First-principles data

## PtMgAs(110) surface (No. 216), film thickness 6.4 Å
DFT-HSE06 results
remark: doubtful
density of states N(E) averaged over approximately E_F ± 0.2 eV: 0.405 states/eV per atom

## WPt2 (Immm)
DFT-r2SCAN results
density of states N(E) averaged over approximately E_F ± 0.4 eV: 0.500 states/eV per atom